{"formula": "C₁₂H₁₆Cl₂CuN₄O₈", "sg": "P1̄, No. 2", "xc": "rVV10", "remark": "doubtful: two programs disagree under rVV10", "largest spin moment on one atom [μB]": 0.581}